We ran DFT-PBEsol on Zr4C3O (Pm-3m) and found that its electrical resistivity of a square nanowire 8 nm wide at 300 K is 32.6 micro-ohm cm.